[harmonic transition-state theory on rev-vdW-DF2] Mo(CH3)Cl4* + H* → MoCl4* + CH4* step on the (111) surface of Mo (remark: this method missed its lab check on barriers; the path may rise further; only an estimate, as no saddle converged; further bonds break past the saddle): log10(k_rev/s⁻¹) at 300 °C, per site at unit coverages = 13.1